Computed values

compound  symmetry  method  result
Ba3Rh2O9  R-3c  r2SCAN  1D u_rms(Ba) at 298 K 0.094 Å; 1D u_rms(Rh) at 298 K 0.074 Å; 1D u_rms(O) at 298 K 0.098 Å
leiteite zinc metaarsenite  -  r2SCAN+rVV10  1D u_rms(Zn) at 298 K 0.112 Å; 1D u_rms(As) at 298 K 0.103 Å; 1D u_rms(O) at 298 K 0.122 Å
BaSrRhO3  C2/m  r2SCAN  1D u_rms(Ba) at 298 K 0.081 Å; 1D u_rms(Sr) at 298 K 0.079 Å; 1D u_rms(Rh) at 298 K 0.066 Å; 1D u_rms(O) at 298 K 0.090 Å
Bi6MnSe10  R-3m, rhombohedral  r2SCAN+rVV10  1D u_rms(Bi) at 298 K 0.114 Å; 1D u_rms(Mn) at 298 K 0.118 Å; 1D u_rms(Se) at 298 K 0.107 Å
Ba3Si4  P42/mnm  r2SCAN  1D u_rms(Ba) at 298 K 0.113 Å; 1D u_rms(Si) at 298 K 0.112 Å
Ba3Ca3As4P2  P-62m, hexagonal  r2SCAN+rVV10  1D u_rms(Ba) at 298 K 0.102 Å; 1D u_rms(Ca) at 298 K 0.109 Å; 1D u_rms(As) at 298 K 0.112 Å; 1D u_rms(P) at 298 K 0.109 Å
NiPO4 (nickel(III) phosphate)  Pnma, orthorhombic  r2SCAN+U  1D u_rms(Ni) at 298 K 0.067 Å; 1D u_rms(P) at 298 K 0.065 Å; 1D u_rms(O) at 298 K 0.084 Å
Fe2(HPO3)3 (iron(III) phosphite)  P63/m, hexagonal  r2SCAN+U  1D u_rms(Fe) at 298 K 0.104 Å; 1D u_rms(H) at 298 K 0.174 Å; 1D u_rms(P) at 298 K 0.098 Å; 1D u_rms(O) at 298 K 0.125 Å
BaCuP2O7  P-1, triclinic  r2SCAN  1D u_rms(Ba) at 298 K 0.094 Å; 1D u_rms(Cu) at 298 K 0.087 Å; 1D u_rms(P) at 298 K 0.079 Å; 1D u_rms(O) at 298 K 0.102 Å
LaAuSn  F-43m  r2SCAN  1D u_rms(La) at 298 K 0.089 Å; 1D u_rms(Au) at 298 K 0.108 Å; 1D u_rms(Sn) at 298 K 0.090 Å
Zr2FePtBi2  I-42d  r2SCAN  1D u_rms(Zr) at 298 K 0.070 Å; 1D u_rms(Fe) at 298 K 0.071 Å; 1D u_rms(Pt) at 298 K 0.068 Å; 1D u_rms(Bi) at 298 K 0.069 Å
MgAl2Te4  I-42m, tetragonal  r2SCAN+rVV10  1D u_rms(Mg) at 298 K 0.131 Å; 1D u_rms(Al) at 298 K 0.117 Å; 1D u_rms(Te) at 298 K 0.116 Å
ScHBrCl  P63mc  r2SCAN+rVV10  1D u_rms(Sc) at 298 K 0.089 Å; 1D u_rms(H) at 298 K 0.144 Å; 1D u_rms(Br) at 298 K 0.097 Å; 1D u_rms(Cl) at 298 K 0.102 Å
La7Rh3  P63mc  r2SCAN  1D u_rms(La) at 298 K 0.128 Å; 1D u_rms(Rh) at 298 K 0.149 Å
Mn2GaCr3Se8  R-3m, rhombohedral  r2SCAN  1D u_rms(Mn) at 298 K 0.097 Å; 1D u_rms(Ga) at 298 K 0.105 Å; 1D u_rms(Cr) at 298 K 0.084 Å; 1D u_rms(Se) at 298 K 0.088 Å
Ca3Bi2  P-3m1  r2SCAN+rVV10  1D u_rms(Ca) at 298 K 0.142 Å; 1D u_rms(Bi) at 298 K 0.129 Å
TiGeSb  P4/nmm  r2SCAN  1D u_rms(Ti) at 298 K 0.066 Å; 1D u_rms(Ge) at 298 K 0.072 Å; 1D u_rms(Sb) at 298 K 0.073 Å
pyrochlore calcium pyroantimonate  -  r2SCAN  1D u_rms(Ca) at 298 K 0.078 Å; 1D u_rms(Sb) at 298 K 0.049 Å; 1D u_rms(O) at 298 K 0.074 Å
ZnAl2O4 spinel  Fd-3m  r2SCAN  1D u_rms(Zn) at 298 K 0.064 Å; 1D u_rms(Al) at 298 K 0.057 Å; 1D u_rms(O) at 298 K 0.061 Å
BaNi2Si2  Cmcm  r2SCAN  1D u_rms(Ba) at 298 K 0.108 Å; 1D u_rms(Ni) at 298 K 0.084 Å; 1D u_rms(Si) at 298 K 0.085 Å
Li3Ca2USe6  C2/m, monoclinic  r2SCAN  1D u_rms(Li) at 298 K 0.204 Å; 1D u_rms(Ca) at 298 K 0.110 Å; 1D u_rms(U) at 298 K 0.089 Å; 1D u_rms(Se) at 298 K 0.106 Å
Rb2PO3F (rubidium monofluorophosphate)  Pnma, orthorhombic  r2SCAN  1D u_rms(Rb) at 298 K 0.146 Å; 1D u_rms(P) at 298 K 0.116 Å; 1D u_rms(O) at 298 K 0.175 Å; 1D u_rms(F) at 298 K 0.207 Å
KCoPO4·H2O  Pc, monoclinic  r2SCAN+U  1D u_rms(K) at 298 K 0.130 Å; 1D u_rms(Co) at 298 K 0.090 Å; 1D u_rms(H) at 298 K 0.172 Å; 1D u_rms(P) at 298 K 0.082 Å; 1D u_rms(O) at 298 K 0.110 Å
MnI2  P-3m1  r2SCAN+U+rVV10  1D u_rms(Mn) at 298 K 0.143 Å; 1D u_rms(I) at 298 K 0.131 Å